Q: What does r2SCAN give for an O atom (bonded to 1 In and 2 Ga; to 2 In and 1 Ga without the defect; 2.70 Å from the defect) at interstitial H (charge -1; as a hydroxyl; nearest metals Zn at 2.4 Å, Ga at 2.4 Å, Ga at 2.8 Å, Ga at 3.4 Å and Ga at 3.6 Å) in amorphous InGaZnO4 quenched at 270 K/ps (remark: not checked against measurements; a learned potential made the glass; metals trap two of the electrons, and in HSE06 such forms are almost never as stable as charge +1; includes a lasting rearrangement of the glass; without the cell's charged background, about 0.2 eV higher per unit of positive charge; with the core hole its sign may differ)?
A: The initial-state O 1s core-level binding energy shift relative to the O average in the defect-free film is -0.51 eV and the defect-induced initial-state shift in the O 1s binding energy of the same atom is -0.48 eV.